Simulation summary

Formula  Space group  Case  Method  Remark  Result
CsKNa2Te2  P-3m1  (10-10)-oriented surface, slab thickness = 9.3 Å  mBEEF  -  ionization potential 4.17 eV
K4Pt2Te3Se  Cm  -  MS-PBEl  -  formation energy from the elements -0.86 eV/atom
CaPtAl  Pnma  (100)-oriented surface, slab thickness = 7.1 Å  r2SCAN+D3(BJ)-ATM+SOC  -  work function 4.16 eV
AgSnCl3  R-3  -  DFT (r2SCAN)  -  formation energy from the elements -0.90 eV/atom
L12 Ni3Sn  -  Na substitutional on Sn, 1 in every 8 substituted  DFT (PBEsol)  -  a-axis lattice constant 3.675 angstrom; average of the 12 shortest interatomic distances from the doping site 2.621 angstrom; volumetric strain based on volume per atom -0.188 %
TiGeO4  I-4m2  (100)-oriented surface, slab thickness = 7.4 Å  DFT (LDA)  -  ionization potential 7.54 eV
NaGaO2  Pna21  (010) surface, 10.8 Å film  BEEF-vdW  -  E_vac − E_CBM 3.55 eV
Ga4PBiSb2  P-42m  -  DFT (PBEsol)  -  longitudinal wave speed c_L in a polycrystal 4.028 km s⁻¹; speed of sound (shear waves, polycrystal) 2.286 km s⁻¹; Debye temperature from elastic constants 252.5 K
NaSrPb3B3N6  R-3m  -  PET-OMAD-S (machine-learned potential)  doubtful: the cell and its end members may not have kept one structure  mixing energy relative to NaSr4B3N6 and NaPb4B3N6 in the Im-3m structure -9.603 meV/atom
Cu2Al2S2TeSe  Pm  -  DFT (r2SCAN)  doubtful  effective mass of electrons 0.23 m_0
hexagonal diamond elemental silicon  -  substitutional Ag, 1 in every 48 substituted  DFT (PBEsol)  doubtful  cell spin magnetic moment 0.264 Bohr magnetons; max. atomic spin moment m_s 0.019 Bohr magnetons
KNaCu2Te2  P-3m1  Sb substituting for Te, 1 in 8  DFT (r2SCAN)  -  a-axis lattice constant 4.395 angstrom; unit-cell edge length c 9.435 angstrom; average of the 3 shortest interatomic distances from the doping site 2.501 angstrom; volumetric strain based on volume per atom 0.690 %